## Rh3Pt2Ni (C2/m)
PBEsol results
density of states within about 0.2 eV of the Fermi level: 1.691 states/eV per atom
spin polarisation near the Fermi level: -3.45 %
shear modulus (Hill average): 127.3 GPa
Young's modulus (Hill average): 330.9 GPa
largest spin moment on one atom: 0.511 μB
Poisson's ratio (Hill average): 0.300

## Ca2Ni2O5 (P4/mmm), +1.2% (110) biaxial strain
PET-OMAD-S (machine-learned potential) results
volume: 11 Å³/atom